Simulation summary

rhombohedral MgSn2Bi2 (space group R-3m); LDA (VWN); electronic density of states near the Fermi level (within about 0.2 eV): 0.348 states/eV per atom
tetragonal AuZrP2 (space group P4/nmm), on the lattice of CuZrP2; MS-B86bl; electronic density of states near the Fermi level (within about 0.2 eV): 0.326 states/eV per atom
hexagonal ordered VRhGa0.5Al0.5 (space group P-6m2); DFT (PBEsol); mean atomic volume: 13.4 Å³/atom
orthorhombic Ag2HgGeS2Te2 (space group Fmm2); r2SCAN meta-GGA; electronic density of states near the Fermi level (within about 0.4 eV): 0.100 states/eV per atom
Ag2UO4 (space group I4/mmm); r2SCAN meta-GGA; harmonic average of the effective mass of holes over crystal directions: 1.169 m_0
trigonal Nb3Co2NiSi3 (space group P3m1), +2% uniaxial strain along [0001]; DFT-LDA; electronic density of states near the Fermi level (within about 0.2 eV): 0.410 states/eV per atom
orthorhombic Pb3CdTe4 (space group Amm2); HSE06 hybrid DFT (remark: doubtful: it includes the strain energy of another functional's geometry); ΔE_f: -0.38 eV per atom
rhombohedral B5PAs3Sb (space group R3m), +1% biaxial strain in the (10-10) plane; DFT (PBEsol) (remark: doubtful: the gap is so narrow that the bands may be inverted); harmonic average of the effective mass of holes over crystal directions: 0.294 m_0
tetragonal ZrAgGe (space group P4/nmm); vdW-DF2; electronic density of states near the Fermi level (within about 0.2 eV): 0.401 states/eV per atom
CeBr3 (space group P63/m); DFT (PBEsol); mean atomic volume: 29.4 Å³/atom
hexagonal Li3PdGa2Al3 (space group P-62m); DFT-LDA (remark: doubtful: it includes the strain energy of another functional's geometry); ΔE_f: -0.44 eV per atom
tetragonal Mg2Zr2Sc (space group I4/mmm); DFT-LDA; electronic density of states near the Fermi level (within about 0.2 eV): 0.809 states/eV per atom